Calculations on the reaction O-H* + Hf(MeCp)2Me2 → O-Hf(MeCp)Me2* + MeCpH (Hf(MeCp)2Me2 = dimethylbis(methylcyclopentadienyl)hafnium) at a full inhibitor layer of acetylacetone (enol) (bound by Hacac + OH* → C5H7O2* + H2O; 3.3 per nm²), less one molecule per cell, on a-HfO₂ (6.7 OH/nm²) (surface cell area 1.19 nm², p = 10 Pa) with transition-state theory on rev-vdW-DF2//r2SCAN+rVV10 (remark: not checked against measurements; from a constrained structure, not a true saddle; one patch of a glass that a learned potential made; the final products' energy is unknown; with estimated vibrations) yield a log10 of the site-normalized net reaction rate in s⁻¹ at 150 °C, with competing channels neglected of -44.4, a log10 of the site-normalized net reaction rate in s⁻¹ at 250 °C, with competing channels neglected of -36.4 and a log10 of the site-normalized net reaction rate in s⁻¹ at 350 °C, with competing channels neglected of -31.0.